Calculated properties

the filling of voids (a learned potential's choice of filling) gives Fe2Ni3 in I4/mmm (element: N) an inserted N per f.u. of 2.